{"compound": "IrAsTe", "space_group": "Pmn2_1, orthorhombic", "system": "biaxially strained by +2% in the (100) plane", "method": "SCAN+rVV10", "E(ε) − E(0) [meV per atom]": 14.85, "mean in-plane normal stress in the tension-positive convention [GPa]": 5.637}